Simulation summary

* wurtzite boron phosphide (P63mc), at 5 GPa: GFN1-xTB (tight binding) lowest zone-center optical phonon frequency (negative if imaginary) 188.9 cm⁻¹
* tetragonal Hf2N5TiZr2 (I4mm), +2.4% shear strain between [001] and [110]: LDA density of states within about 0.2 eV of the Fermi energy 0.353 states/eV per atom, E(ε) − E(0) 2.447 meV atom⁻¹, shear stress component 3.062 GPa
* rhombohedral CoNiSi4 (R-3m), -2.4% biaxial strain in the (0001) plane: PBE density of states within about 0.4 eV of the Fermi energy 0.210 states/eV per atom, E(ε) − E(0) 15.85 meV atom⁻¹, average in-plane stress (tensile positive) -8.157 GPa
* cubic MnRu (Pm-3m): WC mean atomic volume 13.0 Å3/atom
* tetragonal Cd6S3Se2Te (P4/mmm), at 2 GPa: PBE mean atomic volume 22.5 Å3/atom
* rutile GeO2 (P42/mnm), +1.6% uniaxial strain along [100]: WC calculated minimum direct energy gap 1.533 eV; vs expt.: unstrained GeO2 (rutile, P42/mnm): band gap = 4.68 eV
* trigonal GeSi (P3m1): MACE-MPA-0 (machine-learned potential) elastic tensor component C44 40.07 GPa
* Mg2CdZnS4 (P4mm): HSE06@PBE calculated minimum direct energy gap 2.367 eV
* tetragonal CePd2Si2 (I4/mmm), -1.6% biaxial strain in the (001) plane: PET-OMat-S (machine-learned potential) E(ε) − E(0) 3.817 meV atom⁻¹, average in-plane stress (tensile positive) -2.321 GPa
* orthorhombic silver antimony sulfide (Pmmm), +1.6% biaxial strain in the (001) plane: PBEsol longest Sb–neighbour distance in the first coordination sphere 2.696 Å, out-of-plane strain normal to (001) -1.177 %
* NbCo (P-6m2): LDA (VWN) magnetization M 0.27 Bohr magnetons per atom
* HfTiN2 (P4/mmm): PBE density of states within about 0.2 eV of the Fermi energy 0.408 states/eV per atom, average vF 7.403 10⁵ m/s
* monoclinic Ge3Si5Ta2W2 (Pm): r2SCAN ρ_calc 10.35 g/cc, average nearest-neighbor distance ⟨dNN⟩ 2.642 Å, lattice parameter a 4.662 Å, lattice parameter b 4.645 Å, lattice parameter c 8.063 Å, conventional unit-cell parameter β 90.26 degrees
* orthorhombic Ga6NP5 (C222), +1.2% biaxial strain in the (001) plane: PET-OMat-S (machine-learned potential) mean atomic volume 19.3 Å3/atom
* trigonal HfN3NbTi (P3m1), -0.8% biaxial strain in the (0001) plane: PBE mean atomic volume 10.6 Å3/atom
* 4H diamond (carbon) (P63/mmc): B3LYP calculated bandgap 6.37 eV; vs expt.: C (diamond, Fd-3m): band gap = 5.48 eV (298 K)